PBE predicts that ordered Zr$_{0.5}$Ti$_{0.5}$Cu in #51 has a formation energy of -0.1 eV per atom.